Computed values

indium gallium vanadium fluoride (InGaVF₆) [P312], temp. 300 K | r²SCAN+U | wavenumber below which modes carry 50% of the heat in a polycrystal with 100 nm grains 90 cm-1 | wavenumber below which modes carry 90% of the heat in a polycrystal with 100 nm grains 262 cm-1
Ag2SO3 [P21/c], holes | HSE06 + spin-orbit coupling | thermoelectric power at 900 K and a carrier density of 1e+18 cm⁻³ 753 μV/K | thermoelectric power at 900 K and a carrier density of 1e+19 cm⁻³ 554 μV/K | thermoelectric power at 900 K and a carrier density of 1e+20 cm⁻³ 357 μV/K | thermoelectric power at 900 K and a carrier density of 1e+21 cm⁻³ 167 μV/K
In₂Se₃ (indium sesquiselenide) [Cc], free holes | r²SCAN + spin-orbit coupling (remark: The undoped crystal's own electrons and holes change the coefficient by 10 μV/K or more up to 10¹⁸ per cm³ at 900 K, and the second set's often at heavier doping and lower temperature too. Those values hang on the gap, and on giving electrons and holes the same relaxation time. r2SCAN usually makes a gap too narrow. HSE06 gives these bands a gap of 1.43 eV) | thermoelectric power at 600 K and a carrier density of 1e+18 cm⁻³ 625 μV/K | thermoelectric power at 600 K and a carrier density of 1e+19 cm⁻³ 428 μV/K | thermoelectric power at 600 K and a carrier density of 1e+20 cm⁻³ 242 μV/K | thermoelectric power at 600 K and a carrier density of 1e+21 cm⁻³ 96 μV/K
HoNaO₇P₂ [P2₁/c] | r2SCAN | per-axis rms displacement of Na atoms from equilibrium at 298 K 0.131 Å | per-axis rms displacement of Ho atoms from equilibrium at 298 K 0.083 Å | per-axis rms displacement of P atoms from equilibrium at 298 K 0.083 Å | per-axis rms displacement of O atoms from equilibrium at 298 K 0.114 Å
barium yttrium copper telluride (BaYCuTe₃) [Cmcm] | HSE06 + spin-orbit coupling | undoped electrical conductivity over relaxation time along the a axis at 600 K 0.00073 ×10¹⁸ per Ω m s | undoped electrical conductivity over relaxation time along the a axis at 900 K 0.025 ×10¹⁸ per Ω m s | relaxation-time-normalized electrical conductivity of the undoped crystal parallel to the b axis at 600 K 0.00031 ×10¹⁸ per Ω m s | relaxation-time-normalized electrical conductivity of the undoped crystal parallel to the b axis at 900 K 0.011 ×10¹⁸ per Ω m s | σcc/τ at zero doping and T = 600 K 0.00039 ×10¹⁸ per Ω m s | σcc/τ at zero doping and T = 900 K 0.013 ×10¹⁸ per Ω m s
PbFCl-type lead fluoride iodide | r²SCAN+rVV10 | mean phonon frequency ⟨ω⟩ for Pb atoms 64 cm-1 | mean phonon frequency ⟨ω⟩ for I atoms 72 cm-1 | mean phonon frequency ⟨ω⟩ for F atoms 198 cm-1
CsLaO₁₂P₄ [P2₁] | r2SCAN (remark: without LO-TO splitting) | highest phonon wavenumber at q = 0 (without LO–TO splitting) 1335 cm-1
cadmium zinc sulfide (Cd₂ZnS₃) [Imm2] | r2SCAN | maximum Pockels coefficient r_max 3.31 pm/V | (n³r)_max 43.0 pm/V | highest n³r normalized by the relative permittivity in the field direction 4.77 pm/V